[PBEsol] tetragonal barium molybdate(VI), (001)-oriented surface, film thickness 12.6 Å: IP = 6.9 eV
[HSEsol] RuSbAs (#14), (010)-oriented surface, film thickness 16.1 Å: IP = 5.2 eV
[PBEsol] PbSnPo2 (#166), (10-10)-oriented surface, film thickness 8.0 Å: IP = 4.5 eV
[HSE06] Cs2TiF4Cl2 (C2/m), (010) surface, 6.9 Å film: IP = 8.0 eV